With HSE, we obtain for BiTlSeTe [P-6m2, no. 187] an elastic stiffness constant C33 of 52.72 GPa, an elastic stiffness constant C44 of 19.33 GPa, a Hill-averaged Poisson ratio of 0.285, an aggregate compressional wave velocity VP of 2.720 km s⁻¹, a transverse acoustic velocity vT in polycrystalline form of 1.493 km s⁻¹ and an elastic-constant Debye temperature TD of 155.0 K. With GGA-PBEsol, we obtain for Ti3Co4Cu [R-3m, no. 166] an elastic stiffness constant C33 of 324.4 GPa, an elastic stiffness constant C44 of 37.65 GPa, a Hill-averaged Poisson ratio of 0.412, an aggregate compressional wave velocity VP of 5.772 km s⁻¹, a transverse acoustic velocity vT in polycrystalline form of 2.237 km s⁻¹ and an elastic-constant Debye temperature TD of 330.1 K. Calculations on ordered Ta1.5Nb1.5In [I4mm, no. 107] with GGA-PBEsol yield an elastic stiffness constant C33 of 204.5 GPa, an elastic stiffness constant C44 of 86.28 GPa, a Hill-averaged Poisson ratio of 0.308, an aggregate compressional wave velocity VP of 4.661 km s⁻¹, a transverse acoustic velocity vT in polycrystalline form of 2.453 km s⁻¹ and an elastic-constant Debye temperature TD of 309.6 K. Calculations on HfZr5S6 [P-62m] with GGA-PBEsol yield an elastic stiffness constant C33 of 231.1 GPa, an elastic stiffness constant C44 of 82.11 GPa, a Hill-averaged Poisson ratio of 0.316, an aggregate compressional wave velocity VP of 5.811 km s⁻¹, a transverse acoustic velocity vT in polycrystalline form of 3.014 km s⁻¹ and an elastic-constant Debye temperature TD of 375.6 K. Calculations on CsCdCl2Br [P4/mmm, no. 123] with CAM-B3LYP yield an elastic stiffness constant C33 of 52.73 GPa, an elastic stiffness constant C44 of 12.20 GPa, a Hill-averaged Poisson ratio of 0.300, an aggregate compressional wave velocity VP of 3.513 km s⁻¹, a transverse acoustic velocity vT in polycrystalline form of 1.877 km s⁻¹ and an elastic-constant Debye temperature TD of 197.9 K. With r²SCAN, we obtain for Pt5Cu3 [P4/mmm, no. 123] an elastic stiffness constant C33 of 256.7 GPa, an elastic stiffness constant C44 of 86.86 GPa, a Hill-averaged Poisson ratio of 0.367, an aggregate compressional wave velocity VP of 4.270 km s⁻¹, a transverse acoustic velocity vT in polycrystalline form of 1.960 km s⁻¹ and an elastic-constant Debye temperature TD of 273.3 K. Calculations on Y5NiTe4 [I4/m] with GGA-PBEsol yield an elastic stiffness constant C33 of 160.6 GPa, an elastic stiffness constant C44 of 22.20 GPa, a Hill-averaged Poisson ratio of 0.279, an aggregate compressional wave velocity VP of 4.135 km s⁻¹, a transverse acoustic velocity vT in polycrystalline form of 2.289 km s⁻¹ and an elastic-constant Debye temperature TD of 253.2 K. Calculations on ordered CoGa0.2Al0.8 [P4/mmm, no. 123] with GGA-PBEsol yield an elastic stiffness constant C33 of 303.7 GPa, an elastic stiffness constant C44 of 147.3 GPa, a Hill-averaged Poisson ratio of 0.255, an aggregate compressional wave velocity VP of 7.083 km s⁻¹, a transverse acoustic velocity vT in polycrystalline form of 4.063 km s⁻¹ and an elastic-constant Debye temperature TD of 599.1 K. With r2SCAN+D3(BJ), we obtain for GaAlSe2 [P-6m2] (on the lattice of GaAlTe2) an elastic stiffness constant C33 of 2.34 GPa, an elastic stiffness constant C44 of 5.38 GPa and a Hill-averaged Poisson ratio of 0.029. Calculations on Pt2AgCu3 [P4/mmm, no. 123] with GGA-PBEsol yield an elastic stiffness constant C33 of 198.4 GPa, an elastic stiffness constant C44 of 99.79 GPa, a Hill-averaged Poisson ratio of 0.356, an aggregate compressional wave velocity VP of 4.372 km s⁻¹, a transverse acoustic velocity vT in polycrystalline form of 2.069 km s⁻¹ and an elastic-constant Debye temperature TD of 291.2 K. Calculations on SnBr2 [P-3m1, no. 164] with r2SCAN+rVV10 yield an elastic stiffness constant C33 of 18.69 GPa, an elastic stiffness constant C44 of 6.95 GPa and a Hill-averaged Poisson ratio of 0.299. Calculations on Hf3TaBi2As2 [P3m1, no. 156] (on the lattice of Hf3ZrBi2As2) with GGA-PBEsol yield an elastic stiffness constant C33 of 159.1 GPa, an elastic stiffness constant C44 of 93.03 GPa, a Hill-averaged Poisson ratio of 0.289, an aggregate compressional wave velocity VP of 3.796 km s⁻¹, a transverse acoustic velocity vT in polycrystalline form of 2.068 km s⁻¹ and an elastic-constant Debye temperature TD of 245.1 K. With r²SCAN, we obtain for CdCrRh2 [P4/mmm, no. 123] (remark: doubtful: a missing or small moment may come from starting with too little spin, or none) an elastic stiffness constant C33 of 279.4 GPa and an elastic stiffness constant C44 of 98.36 GPa. Calculations on Ti5C4O [R-3m, no. 166] with GGA-PBEsol yield an elastic stiffness constant C33 of 454.8 GPa, an elastic stiffness constant C44 of 167.7 GPa, a Hill-averaged Poisson ratio of 0.221, an aggregate compressional wave velocity VP of 9.730 km s⁻¹, a transverse acoustic velocity vT in polycrystalline form of 5.821 km s⁻¹ and an elastic-constant Debye temperature TD of 894.0 K. With GGA-PBEsol, we obtain for Hf4GaGeSi2 [P-6m2, no. 187] an elastic stiffness constant C33 of 195.1 GPa, an elastic stiffness constant C44 of 100.7 GPa, a Hill-averaged Poisson ratio of 0.322, an aggregate compressional wave velocity VP of 4.287 km s⁻¹, a transverse acoustic velocity vT in polycrystalline form of 2.197 km s⁻¹ and an elastic-constant Debye temperature TD of 273.4 K. With HISS, we obtain for Al13C2 [R-3m] an elastic stiffness constant C33 of 142.9 GPa, an elastic stiffness constant C44 of 27.87 GPa, a Hill-averaged Poisson ratio of 0.335, an aggregate compressional wave velocity VP of 7.428 km s⁻¹, a transverse acoustic velocity vT in polycrystalline form of 3.704 km s⁻¹ and an elastic-constant Debye temperature TD of 452.2 K. Calculations on VMoPd8 [P4/m, no. 83] with GGA-PBEsol yield an elastic stiffness constant C33 of 302.1 GPa, an elastic stiffness constant C44 of 121.8 GPa, a Hill-averaged Poisson ratio of 0.329, an aggregate compressional wave velocity VP of 5.425 km s⁻¹, a transverse acoustic velocity vT in polycrystalline form of 2.741 km s⁻¹ and an elastic-constant Debye temperature TD of 376.8 K. Calculations on V8Cr [I4/mmm] with GGA-PBEsol yield an elastic stiffness constant C33 of 321.7 GPa, an elastic stiffness constant C44 of 16.77 GPa, a Hill-averaged Poisson ratio of 0.415, an aggregate compressional wave velocity VP of 6.170 km s⁻¹, a transverse acoustic velocity vT in polycrystalline form of 2.349 km s⁻¹ and an elastic-constant Debye temperature TD of 339.9 K. With LDA, we obtain for Mg2PbCl6 [P-31m, no. 162] an elastic stiffness constant C33 of 51.33 GPa, an elastic stiffness constant C44 of 21.93 GPa, a Hill-averaged Poisson ratio of 0.336, an aggregate compressional wave velocity VP of 4.231 km s⁻¹, a transverse acoustic velocity vT in polycrystalline form of 2.103 km s⁻¹ and an elastic-constant Debye temperature TD of 245.1 K. With PBEsol+D3(BJ), we obtain for SiSe2 [P-3m1] an elastic stiffness constant C33 of 55.95 GPa, an elastic stiffness constant C44 of 18.61 GPa and a Hill-averaged Poisson ratio of 0.225. Calculations on YAuSi [P63/mmc, no. 194] (on the lattice of YCuSi) with r²SCAN yield an elastic stiffness constant C33 of 157.6 GPa, an elastic stiffness constant C44 of 75.63 GPa, a Hill-averaged Poisson ratio of 0.314, an aggregate compressional wave velocity VP of 5.251 km s⁻¹, a transverse acoustic velocity vT in polycrystalline form of 2.732 km s⁻¹ and an elastic-constant Debye temperature TD of 343.5 K. With HSE, we obtain for Zr6PdSe2 [P-62m] an elastic stiffness constant C33 of 198.3 GPa, an elastic stiffness constant C44 of 73.18 GPa, a Hill-averaged Poisson ratio of 0.283, an aggregate compressional wave velocity VP of 5.391 km s⁻¹, a transverse acoustic velocity vT in polycrystalline form of 2.967 km s⁻¹ and an elastic-constant Debye temperature TD of 363.4 K. Calculations on Ga2SSe2 [P-3m1, no. 164] with LDA yield an elastic stiffness constant C33 of 36.73 GPa, an elastic stiffness constant C44 of 6.90 GPa and a Hill-averaged Poisson ratio of 0.332. With rVV10, we obtain for NbWMoS6 [P3m1, no. 156] an elastic stiffness constant C33 of 56.53 GPa, an elastic stiffness constant C44 of 14.18 GPa and a Hill-averaged Poisson ratio of 0.251.